First-principles data

Calculations on the (010) surface plane of orthorhombic gadolinium orthoaluminate (half a plane of GdO termination above O) with r²SCAN yield a magnetization integrated within the sphere around each topmost Gd atom of 6.77 μ_B. Calculations on the hafnium–vacancy pair moving on the tin sublattice in tin(IV) oxide (SnO2) (rutile, net charge -4) with RPA+ on HSE06's orbitals (remark: r2SCAN's barrier changed by -0.36 eV from the smaller supercell to the larger, so it may not be converged in the cell's size; r2SCAN's value in the smaller cell, where this and the later corrections are taken, differs from the larger cell's by 0.36 eV; this method missed its lab check) yield a diffusion barrier along [0 0 1] of 3.48 eV. With r²SCAN, we obtain for the (10-10) surface plane of KNbS2 (P63/mmc) (S termination above KNb) a surface energy γ of 0.99 J/m2. With r²SCAN, we obtain for the (111) surface of Li23Sr6 (Fm-3m) (ending in 3 Li over Li and, on the other side, ending in 3 Sr over 3 Li) an average surface formation energy of 0.45 J/m2 and a mean direction-averaged surface stress (tensile positive) of 0.2 N/m. Calculations on the calcium self-interstitial in calcium metagermanate (CaGeO3) (P-1) (in the growth regime where the defect forms most readily) with r2SCAN with HSE06 band edges yield an energy of formation for net charge +2 with the electron chemical potential at the VBM of -3.61 eV and an energy of formation for net charge 0 with the electron chemical potential at the VBM of 4.11 eV. Calculations on the (110) surface of B20 RuGe (P213) (ending in Ge over RuGe, from the bulk band edges) with HSE06 yield an ionization energy of 5.01 eV. With r²SCAN, we obtain for a disordered solid solution of Gd2Ti0.5Ru1.5O7 (Fd-3m) an average magnitude of the local Gd spin moment (atomic spheres) of 6.83 μ_B and an average magnitude of the local Ru spin moment (atomic spheres) of 1.17 μ_B. Calculations on interstitial oxygen diffusion in carborundum (SiC) (4H, net charge 0) with HSE06 (remark: this method missed its lab check) yield an E_m in the (0 0 1) plane of 3.16 eV.